DFT results

We ran r2SCAN+rVV10 on a Cl atom (bonded to Ga; one of 3 alike) of intact adsorbed GaCl3 on Si(100)-(2×1), with one OH and one H on each dimer, and every OH on the same side of the row (coverage 0.85 per nm²) (remark: the surface is metastable, as it has a lower form) and found that its Cl–Ga bond length is 2.15 Å and its height above the topmost non-hydrogen atom of the adsorbate-free surface is 0.8 Å.
We ran r2SCAN+rVV10 on a Cl atom (bonded to Ga; one of 2 alike) of intact adsorbed GaCl3 on Ir(111)-(2×2)-O (θ = 1/4, fcc sites) (surface coverage 0.98 nm⁻²) (remark: at best metastable, as a reacted form is lower) and found that its Cl–Ga bond length is 2.12 Å and its height above the topmost non-hydrogen atom of the adsorbate-free surface is 2.9 Å.